Simulation summary

anatase TiO2 (space group I41/amd), Cu on Ti's site, charge -2, spin 1/2, about C2v symmetry, nucleus: Ti with 6 O at 1.85 to 2.01 Å, 3.72 Å from the atom with the most spin, mean of 2 alike / r2SCAN on HSE06 geometries (remark: not checked against measurements) / CQ(⁴⁷Ti) -15.2 MHz